First-principles data

According to PBE+U, Gd1 O3 Rb3 [I-43m] has a V/N of 27 Å^3/atom.
At the GFN1-xTB (tight binding) level, WMoS2Se2 [P-3m1] (remark: doubtful: it relaxed to a cell whose proportions differ from the given one's by over 8%) shows a V/N of 18 Å^3/atom.
According to r²SCAN, Au1 Cu2 Sn3 [Cm] (+1.5% biaxial strain in the (001) plane, other dimensions held) has a calculated band gap of 0.0 eV.
At the GGA-PBEsol level, a sheet of CdBr2 (on the lattice of CdCl2) shows an ionisation energy of 6.9 eV.